an N vacancy near the interface of Si4O5N2 on Si(001), 0.1 Å into the amorphous Si4O5N2 from interface 2, at a site bonded to 3 Si by hybrid DFT (HSE06) (remark: one site in one model; the defect moves or rebonds away from this site) → net spin moment (charge state 0) 1 μB, shortest distance across the vacancy, Si-Si (charge state 0) 2.89 Å, largest Hirshfeld spin of one atom, on Si (charge state 0) 0.17 μB
regular Si-Si bond with added 2 F near the interface of SiO2 on Si(001) (model 2), at a depth of 1.9 Å in the Si from interface 1 by hybrid DFT (HSE06) (remark: one site in one model; the defect moves or rebonds away from this site) → net spin moment (charge state +1) 1 μB, largest Hirshfeld spin of one atom, on Si (charge state +1) 0.32 μB
near-interface V_N in a SiO2/Si3N4 stack, at a depth of 0.3 Å in amorphous Si3N4 from interface 2, 3-fold coordinated by Si by hybrid DFT (HSE06) (remark: one site in one model) → net spin moment (charge state -1) 0.00 μB, shortest distance across the vacancy, Si-Si (charge state -1) 2.30 Å
interstitial oxygen near the interface between amorphous Al2O3 and the underlying amorphous InGaZn4O7, at a depth of 1.4 Å in amorphous Al2O3 from interface 2, first shell of 2 Al + 1 In for defect charge +1 and 2 Al + 1 In for -2 by hybrid DFT (HSE06) (remark: one site in one model; the defect moves or rebonds away from this site) → net spin moment (charge state 0) 0.00 μB, length of the O atom's shortest bond, to Al (charge state 0) 1.753 Å, intrinsic atomic orbital (IAO) charge of the O atom (charge state 0) -0.89 e
V_O + NH complex near the a-Al2O3/a-InGa3Zn2O8 interface, a-InGa3Zn2O8 side of interface 1, d = 0.3 Å by hybrid DFT (HSE06) (remark: one site in one model) → net spin moment (charge state 0) 0.00 μB
interstitial H atom near the interface of Al0.25Ga0.75As strained in-plane to GaAs(001), 5.6 Å into the Al0.25Ga0.75As from interface 1, bonded to 1 As + 1 Ga at charge +1, bonded to 1 Al at charge -1 by hybrid DFT (HSE06) (remark: one site in one model) → net spin moment (charge state +1) 0.00 μB, length of the H atom's shortest bond, to As (charge state +1) 1.527 Å, intrinsic atomic orbital (IAO) charge of the H atom (charge state +1) -0.05 e
substitutional C at the Si site near the interface between SiO2 and the polar faces of 4H-SiC, in 4H-SiC, 3.8 Å from C-face SiO2/4H-SiC(000-1) interface 2, site coordinated by 4 C by hybrid DFT (HSE06) (remark: one site in one model; its depth differs with its charge) → net spin moment (charge state +1) 1 μB, length of the C atom's shortest bond, to C (charge state +1) 1.524 Å, intrinsic atomic orbital (IAO) charge of the C atom (charge state +1) -0.74 e, largest Hirshfeld spin of one atom, on C (charge state +1) 0.53 μB
an O vacancy with 2 N in place of 2 O beside it near the interface of amorphous Al2O3 on amorphous InGaZnO4, 1.2 Å into the amorphous Al2O3 from interface 1 by hybrid DFT (HSE06) (remark: one site in one model) → net spin moment (charge state +2) 2 μB, largest Hirshfeld spin of one atom, on N (charge state +2) 0.81 μB